Crystal & Space group & Case & Theory & Remark & Result \\
\hline
HN(CH3)2(ads) → CH3NHCH2(ads) + H(ads) on the Ru(0001) surface & - & - & optB88-vdW//rev-vdW-DF2 & the same calculation in rev-vdW-DF2 missed its lab check & transition-state energy relative to the adsorbed reactant 0.75 eV; apparent activation energy relative to the gas-phase reactant -0.69 eV \\
fluorinated monoclinic ZrO2(-111), with 18.0 F per nm² & - & ligand transfer F* + HCl → Cl* + HF, which hands Cl to a top Zr atom (originally bonded to 5 F and 3 O), 1.33 nm² cell & r2SCAN+rVV10 & the starting site has a lower form; the surface is metastable, as it has a lower form & ZPE correction to the adsorption energy before reaction 0.06 eV \\
S at the coincidence interface of Ir(111) with O-terminated α-quartz SiO2(0001) & - & one solute atom per 0.83 nm², matched at 13:4 surface cells, rotated by 13.9°, SiO2 strained by -0.4% and -0.4% & RPBE & not checked against measurements; an idealized interface, with no sites tried inside the SiO2; the partner has distorted & segregation energy at the most stable site, relative to a substitutional site in bulk Ir (negative = favorable segregation) -2.59 eV \\
nickel interstitial in amorphous Ni50Zr50 & - & relaxed from the largest voids, site-averaged & RPBE on r2SCAN geometries & not checked against measurements; a learned potential made the glass; some hops end in hardly any well & formation energy of the saddle-point configuration of the lowest-barrier hop, with μ_Ni = E(bulk Ni) 0.24 eV \\
hydroxyl-terminated anatase-phase TiO2(001) carrying 4.7 singly coordinated OH groups per nm², after 1.6 OH groups per nm² were each replaced by one Br & - & simulation cell with a 1.28 nm² cross-section parallel to the surface & HSE06//r2SCAN+rVV10 & a rebuilt layer, which a real surface needn't reach & vacuum potential energy step change from the unmodified surface, relative to the deep-slab potential 0.21 eV \\
amorphous Al2O3 with 7.2 OH per nm² & - & reaction O-H* + Zr(NMe2)4 → O-Zr(NMe2)3* + HNMe2 (Zr(NMe2)4 = tetrakis(dimethylamido)zirconium), 1.11 nm² cell & rev-vdW-DF2//r2SCAN+rVV10 & r2SCAN+rVV10 missed its lab check on barriers; crowded by its periodic images; includes a surface proton's move; one patch of a glass that a learned potential made; the slab has a lower form & reaction barrier from the adsorbed state 0.16 eV \\
reaction Ta((CH3)3CN)(N(CH3)2)* → Ta((CH3)3CN)* + N(CH3)2* on Si-terminated TaSi2(10-12) & - & - & r2SCAN+rVV10//rev-vdW-DF2 & the same calculation in rev-vdW-DF2 missed its lab check; the barrier may be too low, as DFT didn't follow the whole path & transition-state energy relative to the adsorbed reactant 1.19 eV \\
the reaction NH3* → NH2* + H* on Ir(111) precovered with 3.1 acac per nm² & - & 1.61 nm² cell, acac: acetylacetonate & RPBE//rev-vdW-DF2 & not checked against measurements; the layer rearranges into a higher form than its reference, and a lower one may exist; the layer rearranges into a lower form than its reference; the layer has a lower arrangement that the search missed; the search may have missed a lower arrangement of the layer & reaction energy at infinite separation of the adsorbed species 0.84 eV \\
gas-phase reaction cymene → cyclo[C(C(CH2)(CH3))CHCHC(CH3)CHCH] + H2 & - & cymene: p-cymene & r2SCAN-D4//PBE0-D3(BJ) & not checked against measurements & enthalpy change for the reaction at 298 K 114.0 kJ/mol \\
layered hexagonal (held flat) AlN with Sc on 33.3% of the cation sites & - & clamped to the wurtzite phase's (0001) plane at +2% biaxial strain, one quasi-random Al32Sc16N48 cell & HSE06 on r2SCAN+rVV10 geometries & not checked against measurements & highest occupied level with respect to that of the wurtzite film, using the anions for alignment 1.07 eV; CBM relative to the wurtzite film's CBM (anion-aligned) -0.43 eV \\
gas-phase dissociative electron attachment e⁻ + APTES → Si(OEt)3⁻ + NH2CH2CH2CH2 & - & parent molecule: (3-aminopropyl)triethoxysilane & B2GP-PLYP-D3(BJ)//ωB97X-D3(BJ) & not checked against measurements & thermochemical threshold at 0 K 2.61 eV \\
clean Mo(110) surface & - & bis(ethylbenzene)molybdenum adsorbed on a full inhibitor layer of (dimethylamino)trimethylsilane (bound by SiMe3(NMe2) → SiC5H14N* + ½ H2; 2.0 per nm²), less one molecule per cell,, 1.54 nm² slab cell, gas phase at 10 Pa & transition-state theory on r2SCAN+rVV10 & not checked against measurements; a structure isn't fully relaxed; with estimated vibrations & log10 θ_mol,eq (fractional, non-reactive) at 250 °C 0.0 \\
trimethylsilylated α-cristobalite SiO2(101) (2.4 OSiMe3/nm², 2.4 OH/nm²) & - & C atom (in a molecule with no bond to the surface; bonded to 3 H and C; one of 2 alike) of intact adsorbed iPrOH, surface concentration Γ = 0.61 nm⁻² & PBEsol ΔSCF on r2SCAN+rVV10 geometries & not checked against measurements; one of several forms of this termination & core-level C 1s binding-energy shift (relative to C bonded to 3 H and C in gaseous iPrOH) -1.09 eV \\
NiHF → NiH + F (gas phase) & - & - & PBE0-D3(BJ)//ωB97X-D3(BJ) & not checked against measurements & 0 K bond dissociation energy 4.28 eV \\
the gas-phase dissociative electron attachment e⁻ + TaCl5(PMe3) → TaCl4(PMe3) + Cl⁻ & - & - & PBE0-D3(BJ)//ωB97X-D3(BJ) & not checked against measurements & thermochemical threshold at 0 K 0.17 eV \\
hydroxylated monoclinic HfO2(-111) with 2.3 terminal and 2.3 bridging OH/nm² & - & reaction O-H* + (O)2Hf(NEtMe)2* → (O)3Hf(NEtMe)* + HNEtMe (later ligand exchange; following O-H* + Hf(NEtMe)4 → O-Hf(NEtMe)3* + HNEtMe and then O-H* + O-Hf(NEtMe)3* → (O)2Hf(NEtMe)2* + HNEtMe; the grafted Hf is bonded to three O of the surface), cell cross-section 1.31 nm² parallel to the surface & r2SCAN+rVV10 & - & ZPVE correction to the activation barrier -0.09 eV; ZPE correction to the reaction energy, with separated products as the final state 0.02 eV \\
amorphous In-Zn oxide (In:Zn = 1:1) & - & O atom (bonded to 2 In and 1 Zn at 1.93 to 2.11 Å), defect-free, quenched sample 3 & LAK on r2SCAN geometries & such values missed their lab check; a learned potential made the glass & oxygen-17 quadrupolar coupling C_Q 4.04 MHz \\
otherwise Cl-covered Si(001) with a (2×1) reconstruction & - & reaction SiH2I2(g) → SiH2I* + I* (dissociative adsorption) at the two atoms of one dimer (bare Si and bare Si), cell cross-section 2.36 nm² parallel to the surface & r2SCAN+rVV10 & not checked against measurements & precursor-state adsorption energy before reaction (negative = bound) -0.94 eV; reaction energy ΔE, separated reactants → product -2.50 eV \\
aluminum & Fm-3m & suspended 2.1 nm diameter [111]-oriented nanowire, 151 atoms per unit cell & DFT (r2SCAN) & - & broken-bond fraction of the ideal bulk-truncated structure (bulk bonds ≤ 3.38 Å) 13 %; fraction of undercoordinated atoms in the ideal bulk-cut structure 44 % \\
diffusion of subsurface O toward the Si-terminated Mo3Si(110) surface & - & 1.5 O atoms/nm², from the most stable subsurface site within 2.15 Å of the surface to the most stable surface site & r2SCAN+rVV10 + harmonic transition-state theory on rescaled rev-vdW-DF2 geometries and vibrations & not checked against measurements & log₁₀[k(200 °C)/s⁻¹] 12.4; log₁₀[k(300 °C)/s⁻¹] 12.5; log₁₀[k(400 °C)/s⁻¹] 12.6 \\
aqueous cleavage of the Zn-O bond of Zn(OH)(H2O)2-OIn(OH)2(H2O) (a cluster model of an oxide of In, Ga, Zn or Sn, such as IGZO or ITO) by oxalic acid & - & 3 extra explicit H2O, [etchant] = 1 M, incoming ligand coordinates to the metal first & ωB97M-V/C-PCM//B3LYP-D4 & this method missed its lab check; rough, as its top isn't a saddle; the metal has fewer neighbors than in many solids, so may react far more easily than its film; the metal may hold too few waters; ωB97M-V's barriers on metals are below measured ones; forms with a further bridge, which can be much lower, were left out & largest free energy barrier at 25 °C measured from the reactants or any preceding minimum 54.7 kJ/mol; log10 of the per-bond transition state theory rate in s⁻¹ at 25 °C in 1 M etchant 3.2 \\
free-standing (011) slab of polar orthorhombic (Pca21) Hf0.5Zr0.5O2 with 8 cation layers & - & polar c axis, layer-by-layer Hf/Zr ordering, 3 adsorbed HCl per face per 37 Å² surface unit cell & r2SCAN+rVV10 & not checked against measurements; it may have no barrier to the lower form; only metastable & mean bond length of Cl bound to 1 cation (at the polarization's positive face) 2.42 Å; mean Bader charge of Cl bound to 1 cation (at the polarization's positive face) -0.65 e; mean cation–Cl bond length for 2-coordinate Cl on the positively polarized surface 2.65 Å; mean Bader partial charge on chlorine atoms bridging 2 cations at the face toward which the polarization points -0.70 e; mean cation–O bond length for 3-coordinate O on the positively polarized surface 2.07 Å; mean Bader partial charge on oxygen atoms bridging 3 cations at the face toward which the polarization points -1.29 e \\
amorphous phase of InGaZnO4 (270 K/ps quench) & - & Zn atom (bonded to 4 O; 2.64 Å from the defect) at an O vacancy (charge 0; the missing O was bonded to 1 In, 1 Ga and 2 Zn; nearest metals Ga at 1.5 Å, Zn at 1.8 Å, In at 2.3 Å, Zn at 2.6 Å and Ga at 3.4 Å) & DFT (r2SCAN) & not checked against measurements; a learned potential made the glass; the structure isn't a minimum in HSE06; includes a lasting rearrangement of the glass; with the core hole its sign may differ & initial-state Zn 1s core-level binding energy shift relative to the Zn average in the defect-free film 0.30 eV; initial-state zinc 1s core-electron binding energy minus that of the same atom without the defect 0.42 eV \\
gaseous PdI2 & - & - & ωB97M-V//PBE0-D3(BJ) & - & multiplicity (2S + 1) of the ground state 1 \\